Computed values

crystal, case, theory, remark, lower-bound log10 uptake selectivity (rate on bare Ge over rate on SiO2) at 400 °C, lower-bound log10 uptake selectivity (rate on bare Ge over rate on SiO2) at 500 °C, lower-bound log10 uptake selectivity (rate on bare Ge over rate on SiO2) at 600 °C, high end of the range of log10(rate of uptake on adsorbate-free Ge / rate on SiO2) at 400 °C, high end of the range of log10(rate of uptake on adsorbate-free Ge / rate on SiO2) at 500 °C, high end of the range of log10(rate of uptake on adsorbate-free Ge / rate on SiO2) at 600 °C
"bare Ge(100), with buckled dimers (p(2×2)) versus amorphous SiO2 with 4.1 OH per nm²", "initial uptake of AsH3 with no inhibitor, precursor at 10 Pa", transition-state theory on optB88-vdW//r²SCAN+rVV10 (no better than guessing on published processes), "r2SCAN+rVV10 missed its lab check on sticking probabilities; first steps on ideal surfaces, not a film's selectivity; one patch of a glass that a learned potential made; the limits are for a further step that takes 1 s or no time; the slab has a lower form; this approach missed its lab check on selectivity; uptake on bare Ge may be too low", 9.6, 6.7, 4.4, 16.5, 14.3, 12.6